When Ta_Al at the Σ3 (112)[1-10] STGB in CsCl-type RuAl (Γ = 1/0.87 atoms/nm²) is calculated with RPBE (remark: not checked against measurements), the impurity segregation energy at the most favourable site with respect to a substitutional lattice site in bulk RuAl (negative = exothermic) is -0.15 eV.